Q: What does HSE give for CdHg3Te4 [R3m] (at 1 GPa)?
A: The calculated smallest valence-to-conduction band gap at the same k-point is 0.270 eV.

Q: What does WC give for dreyerite (BiVO4)?
A: The calculated smallest valence-to-conduction band gap at the same k-point is 2.613 eV.

Task: estimate the DD-r2SCANH result for Hg2Zn4S3Se3 [P3m1] ([0001] axis strained uniaxially by -1%).
Answer: calculated smallest valence-to-conduction band gap at the same k-point 1.784 eV

Task: estimate the HSE result for GaSb [R-3m] (remark: doubtful).
Answer: calculated smallest valence-to-conduction band gap at the same k-point 0.701 eV
Measurements on GaSb (ZnS type, F-43m) find a band gap of 0.7 eV (298 K).